Simulation summary

With r²SCAN, we obtain for VRu3P2 (vanadium ruthenium phosphide) (Pmc21) a net magnetic moment of 0.00 μB/atom.

With r²SCAN, we obtain for Ti3B4 (titanium boride) (Immm) an interband ε2 (0.5 eV) of 33, an interband ε2 (0.75 eV) of 28, an interband ε2 (1 eV) of 29, an interband ε2 (1.25 eV) of 20, an interband ε2 (1.5 eV) of 17 and an interband ε2 (2 eV) of 18.

Calculations on Rb2NpTa3O12 (rubidium neptunium tantalum oxide) (R-3m) with r²SCAN + SOC yield a valence spin splitting of 0.00 meV, a valence spin splitting coefficient α of 0.00 eV Å, a conduction spin splitting of 0.00 meV and a conduction spin splitting coefficient α of 0.00 eV Å.

With r²SCAN, we obtain for RbHg(OCN)3 (Pnma) an electron mass (along b) of 2.5 m_e, an electron mass (along c) of 3.9 m_e and an electron mass (along a) of 7.6 m_e.